compound, space group, system, theory, remark, formation energy E_f [eV]
intermetallic AgGaAl5, No. 123, "neutral interstitial Al, 28-atom cell, from the pure elements", r2SCAN, -, -0.14
intermetallic Ti4CoBi2, No. 15, "neutral Ti monovacancy, 28-atom cell, from the pure elements", PET-OMat-S (machine-learned potential), -, 1.76
intermetallic IrNi3CuAl5, No. 99, "neutral Al antisite on the Ni site (next to 8 Al), 40-atom cell, from the pure elements", r²SCAN+rVV10, -, 1.64
intermetallic Zr2Ga, No. 194, "neutral interstitial Zr, 36-atom cell, Ga-rich", TM, doubtful: it includes the strain energy of another functional's geometry, 5.16